Computed values

scandium titanium oxide Sc₂TiO₅ in Cmc2₁, calcium dopant on a scandium site; r2SCAN, against HSE06's band edges; defect's donor level, below the conduction-band bottom: 3.93 eV; defect's acceptor level, above the valence-band top: 1.19 eV; defect's deepest level, from the nearer band edge: 1.19 eV